First-principles data

We ran HSE06 on an adatom of Cl on free-standing monolayer GeS (puckered) (remark: such sites, shapes and spins missed their lab check) and found that its h_Cl above the outer atomic plane (q = 0) is 2.22 Å, its net Bader charge of Cl in the 0 charge state is -0.57 e, its N_↑ − N_↓ (q = -1) is 0.0 μB, its nearest-neighbour Cl–Ge distance in charge state -1 is 2.29 Å, its h_Cl above the outer atomic plane (q = -1) is 2.63 Å and its net Bader charge of Cl in the -1 charge state is -0.66 e.